## PrTl7 [Fm-3m, No. 225], no spin
DFT (r2SCAN) results
K0: 41 GPa

## AgIn2SbTe2 [I-4m2, No. 119]
hybrid DFT (HSE06) results
computed minimum direct band gap: 0.50 eV

## Y2V2O7 [Fd-3m]
r2SCAN+U results
average volume per atom: 11.4 Å³/atom

## LaNiPt3B [P6/mmm, No. 191]
DFT (r2SCAN) results
heat of formation: -0.76 eV per atom

## AgRh(SO4)2 [C2/m, No. 12]
r2SCAN+rVV10 results
modulus of rigidity: 32 GPa
elastic modulus: 83 GPa

## Mo3Ir(2 2 1) slab [Pm-3n, No. 223]
DFT (r2SCAN) results
surface formation energy: 3.06 J/m²

## TiTaC2 [R-3m, No. 166]
the RPA on formation and cohesion (on r2SCAN's orbitals) results
remark: from hcp Ti
RPA formation energy: -0.88 eV per atom

## Li2BaTe2 [P-3m1, No. 164]
derived from r2SCAN and from AFQMC on cohesion (with the RPA's size correction) results
E_coh/V (AFQMC): 0.1118 eV/Å³

## Fe4AlGe [P3m1, No. 156]
DFT (r2SCAN) results
net spin moment: 0.97 μB/atom

## SnGeO4 [I-4]
DFT (r2SCAN) results
net spin moment: 0.00 μB/atom

## Li2Mg3Si2 [R3m, No. 160]
DFT (r2SCAN) results
average volume per atom: 18.3 Å³/atom

## Sr2ZnS3 [Pnma, No. 62]
hybrid DFT (HSE06) results
computed minimum direct band gap: 3.34 eV

## BaCuTeF [P4/nmm]
hybrid DFT (HSE06) results
computed energy gap: 1.89 eV
experiment: band gap 2.3 eV (P4/nmm, 298 K, bulk)

## β-CuI [P6_3mc, No. 186]
hybrid DFT (HSE06) results
computed minimum direct band gap: 2.71 eV
experiment: CuI (sphalerite, F-43m): band gap 2.95 eV (298 K, direct)

## wurtsalt ZnZrN2 [P3m1]
r2SCANh results
computed minimum direct band gap: 3.85 eV
density: 6.27 g/cm^3

## BaCuB2O5 [C2, No. 5]
r2SCAN+U+rVV10 results
modulus of rigidity: 27 GPa
elastic modulus: 71 GPa

## PbMn7O12 [Im-3, No. 204]
DFT (r2SCAN) results
heat of formation: -1.99 eV per atom

## Ni2Mo3O8 [P63mc], (11-20) surface
r2SCAN+U results
surface formation energy: 1.03 J/m²

## low clinoenstatite MgSiO3
hybrid DFT (HSE06) results
computed energy gap: 6.39 eV
experiment: MgSiO3 (enstatite, Pbca): band gap 8.8 eV (300 K, normal-incidence specular reflectance)

## Fe7Pt [Im-3m]
r2SCAN+DMFT at 600 K with a fixed double counting results
relative DMFT spectral weight of the magnetic ions at the poorer gap edge (taken as 0 for no gap or a gap set by a wide band): 0.00 %
DMFT average long-lived local moment per Fe atom: 2.06 Bohr magnetons

## TcCuAl2 [P4/mmm, No. 123]
DFT (r2SCAN) results
modulus of rigidity: 107 GPa
elastic modulus: 267 GPa

## CuAuSn(1 1 0) slab [I4/mmm, No. 139]
r2SCAN+rVV10 results
surface formation energy: 1.03 J/m²

## Ba2InGaO5 [Imma, No. 74]
DFT (r2SCAN) results
heat of formation: -2.47 eV per atom

## HfV2O6 [Pbcn, No. 60], transition: Curie
HSE06 fit to orders results
MFA Curie temperature from a fit to magnetic orderings calculated with HSE06: 69 K
Curie–Weiss temperature ΘCW from a spin-model fit to HSE06 energies of magnetic orders: 69 K
width of the magnon spectrum from mapping HSE06 energies of magnetic orders onto a spin model: 58 meV
HSE06 spin wave stiffness coefficient from exchange constants fitted to spin configurations: 34 meV Å²